Calculated properties

According to LDA, PbSiGe2 [Pmm2] (remark: doubtful) has a density of states within about 0.2 eV of the Fermi level of 0.071 states/eV per atom.
According to PBE, BaPd2PSb [P4mm] (-2% biaxial strain in the (001) plane) has a density of states within about 0.2 eV of the Fermi level of 0.501 states/eV per atom, an energy relative to the unstrained cell of 7.164 meV/atom and a mean in-plane stress, positive in tension of -2.113 GPa.
According to AM05, CoMnO3 [R-3] has a density of states within about 0.2 eV of the Fermi level of 0.579 states/eV per atom and a largest spin moment on one atom of 2.458 μB.
At the PBEsol level, KLaNbRuO6 [F-43m] (ε_[111] = -3%, uniaxial) (remark: doubtful) shows a density of states within about 0.2 eV of the Fermi level of 0.386 states/eV per atom, a spin polarisation near the Fermi level of -28.40 % and a largest spin moment on one atom of 0.485 μB.
According to PBE, RhAuPb4 [I422] (+1.6% uniaxial strain along [110], other dimensions held) has a density of states within about 0.2 eV of the Fermi level of 0.529 states/eV per atom, an energy relative to the unstrained cell of 1.867 meV/atom and a uniaxial stress, positive in tension of 1.347 GPa.
According to optB88-vdW, zirconium(IV) telluride [P-3m1] (+1.5% biaxial strain parallel to (0001)) has a density of states within about 0.2 eV of the Fermi level of 0.267 states/eV per atom, a mean Fermi velocity of 3.757 10⁵ m/s, an energy relative to the unstrained cell of 4.100 meV/atom and a mean in-plane stress, positive in tension of 1.343 GPa.
According to optB86b-vdW, Ag2In [P63/mmc] has a density of states within about 0.2 eV of the Fermi level of 0.245 states/eV per atom.
According to LDA, LaB2C2 [P4/mbm] (+2% biaxial strain in the (001) plane) has a density of states within about 0.2 eV of the Fermi level of 0.215 states/eV per atom.
According to PBE, TaWO4 [Cmmm] (remark: doubtful) has a density of states within about 0.2 eV of the Fermi level of 0.443 states/eV per atom.
According to r2SCAN, HfTaPd2Si4 [Pm] (+2% biaxial strain parallel to (100)) has a density of states within about 0.2 eV of the Fermi level of 0.279 states/eV per atom, an energy relative to the unstrained cell of 8.474 meV/atom and a mean in-plane stress, positive in tension of 4.183 GPa.
According to LDA, Ba2CaOsO6 [Fm-3m] (at p = 3 GPa) has a density of states within about 0.2 eV of the Fermi level of 0.638 states/eV per atom and a largest spin moment on one atom of 0.000 μB.
At the PBE level, Ag3CuPd2Sn2 [Amm2] (remark: doubtful) shows a density of states within about 0.2 eV of the Fermi level of 0.343 states/eV per atom.
At the WC level, niobium monophosphide [P-6m2] (remark: doubtful) shows a density of states within about 0.2 eV of the Fermi level of 0.261 states/eV per atom.
According to PBE, PdNi [P-3m1] (-3% biaxial strain in the (0001) plane, other dimensions held) has a density of states within about 0.2 eV of the Fermi level of 1.811 states/eV per atom, a mean Fermi velocity of 2.326 10⁵ m/s, a spin polarisation near the Fermi level of -71.26 % and a largest spin moment on one atom of 0.792 μB.
According to PBEsol, PtAu [R-3m] (+1.6% biaxial strain in the (0001) plane, other dimensions held) has a density of states within about 0.2 eV of the Fermi level of 0.637 states/eV per atom, a mean Fermi velocity of 5.884 10⁵ m/s, an energy relative to the unstrained cell of 12.19 meV/atom and a mean in-plane stress, positive in tension of 7.280 GPa.
According to PBEsol, HfAl2 [Fd-3m] has a density of states within about 0.2 eV of the Fermi level of 0.309 states/eV per atom, a shear modulus (Hill average) of 98.18 GPa, a Young's modulus (Hill average) of 233.5 GPa, an elastic constant C11 of 268.0 GPa, an elastic constant C12 of 53.69 GPa and an elastic constant C44 of 92.62 GPa.